First-principles data

* InGaZnO₄ (amorphous, quench rate = 3 K/ps), O atom (neighbours Ga at 1.88 Å (which has 4 O), Ga at 1.88 Å (5 O), In at 2.07 Å (5 O); 3.93 Å from the defect) at an O vacancy (charge 0; the missing O was bonded to 2 In, 1 Ga and 1 Zn; nearest metals Zn at 1.5 Å, In at 1.9 Å, Ga at 2.1 Å, In at 3.0 Å and Ga at 3.6 Å): LAK on r²SCAN geometries (remark: such values missed their lab check; a learned potential made the glass; includes a lasting rearrangement of the glass) ¹⁷O QCC (C_Q) 5.02 MHz, ηQ 0.29